Calculated properties

tetragonal SnSiGe2 (space group P-4m2) (uniaxial strain ∥ [100]: -3%, transverse dimensions constant) was studied in LDA (remark: without LO-TO splitting), where its maximum zone-center phonon frequency (no LO-TO splitting) equals 380 cm-1.

tetragonal LiSbO2 (space group P4mm) (uniaxial strain ∥ [110]: +1.6%, transverse dimensions constant) was studied in rev-vdW-DF2 (remark: without LO-TO splitting), where its maximum zone-center phonon frequency (no LO-TO splitting) equals 512 cm-1.

Within PBEsol, tetragonal SnSi2Ge3 (space group I-4m2) (-0.75% equibiaxial strain in (001)) (remark: without LO-TO splitting) is found to have a maximum zone-center phonon frequency (no LO-TO splitting) of 387 cm-1.

Within MACE-MPA-0 (machine-learned potential), tetragonal HfSiS (space group P4/nmm) (remark: without LO-TO splitting) is found to have a maximum zone-center phonon frequency (no LO-TO splitting) of 301 cm-1.

orthorhombic GeSiO4 (space group Cmmm) (at the lattice parameters of SnSiO4) was studied in rigid-ion Morse (force field) (remark: without LO-TO splitting), where its maximum zone-center phonon frequency (no LO-TO splitting) equals 845 cm-1.

trigonal Ta3NbAl8 (space group P3m1) was studied in PET-OMat-S (machine-learned potential) (remark: without LO-TO splitting), where its maximum zone-center phonon frequency (no LO-TO splitting) equals 547 cm-1.

Within MACE-MPA-0 (machine-learned potential), orthorhombic FeCoPtNi (space group Pmmm) (remark: without LO-TO splitting) is found to have a maximum zone-center phonon frequency (no LO-TO splitting) of 227 cm-1.

orthorhombic Mg2Zn2TeSe3 (space group Fmm2) was studied in PBE (remark: without LO-TO splitting), where its maximum zone-center phonon frequency (no LO-TO splitting) equals 285 cm-1.